LDA predicts that calcium- and silicon-codoped wurtzite AlN, with 16.7% and 16.7% of cation sites occupied, respectively ((0001) film, +1% biaxial strain, one Al32Ca8Si8N48 SQS) (remark: the same calculation in r2SCAN+rVV10 missed its lab check) has an ε_xx^∞ (x ⊥ c) of 4.84 and an optical dielectric constant along the c-axis of 4.95.
r²SCAN predicts that scandium-doped wurtzite AlN (45.8% of cation sites) (σ = 0, single SQS configuration, Al26Sc22N48) (remark: the same calculation in r2SCAN+rVV10 missed its lab check) has an ε_xx^∞ (x ⊥ c) of 5.22 and an optical dielectric constant along the c-axis of 5.50.
HSE gives antimony-doped wurtzite AlN (25% of cation sites) (σ = 0, single SQS configuration, Al36Sb12N48) (remark: the same calculation in r2SCAN+rVV10 missed its lab check) an ε_xx^∞ (x ⊥ c) of 6.42 and an optical dielectric constant along the c-axis of 6.89.
LDA gives magnesium- and zirconium-codoped wurtzite AlN, with 16.7% and 16.7% of cation sites occupied, respectively ((0001) film, -3% biaxial strain, one Al32Mg8Zr8N48 SQS) (remark: the same calculation in r2SCAN+rVV10 missed its lab check) an ε_xx^∞ (x ⊥ c) of 5.35 and an optical dielectric constant along the c-axis of 5.58.